Computed values

CuRuF6 in P-1, triclinic, for T = 300 K
functional: r2SCAN
frequency ω at which the normalized cumulative κL reaches 50%: 61 1/cm
frequency ω at which the normalized cumulative κL reaches 90%: 175 1/cm

FePSe in P21/c, at 600 K
functional: r2SCAN
frequency ω at which the normalized cumulative κL reaches 50%: 110 1/cm
frequency ω at which the normalized cumulative κL reaches 90%: 248 1/cm

La4Al2O9 in P21/c, monoclinic, for T = 300 K
functional: r2SCAN
frequency ω at which the normalized cumulative κL reaches 50%: 42 1/cm
frequency ω at which the normalized cumulative κL reaches 90%: 146 1/cm

Cs2B12Cl12 (cesium dodecachloro-closo-dodecaborate) in R-3, rhombohedral, for T = 300 K
functional: r2SCAN
frequency ω at which the normalized cumulative κL reaches 50%: 19 1/cm
frequency ω at which the normalized cumulative κL reaches 90%: 40 1/cm

Pd3P2Se6S2 in P-3m1, trigonal, for T = 300 K
functional: r2SCAN+rVV10
frequency ω at which the normalized cumulative κL reaches 50%: 25 1/cm
frequency ω at which the normalized cumulative κL reaches 90%: 84 1/cm

Bi3InMo2O12 in C2/c, at 300 K
functional: r2SCAN
frequency ω at which the normalized cumulative κL reaches 50%: 38 1/cm
frequency ω at which the normalized cumulative κL reaches 90%: 303 1/cm

Al5As3S3 in Pmm2, orthorhombic, for T = 300 K
functional: r2SCAN
frequency ω at which the normalized cumulative κL reaches 50%: 56 1/cm
frequency ω at which the normalized cumulative κL reaches 90%: 121 1/cm

CaMgIn4S8 in R3m, rhombohedral, for T = 300 K
functional: r2SCAN
frequency ω at which the normalized cumulative κL reaches 50%: 29 1/cm
frequency ω at which the normalized cumulative κL reaches 90%: 105 1/cm